First-principles data

- Au4C6Se3S3 (P1, no. 1): HSE06 hybrid DFT (remark: doubtful: it includes the strain energy of another functional's geometry) energy relative to the composition-weighted average of Au2C3S3 and Au2C3Se3 in their P-1 forms -1.518 meV atom⁻¹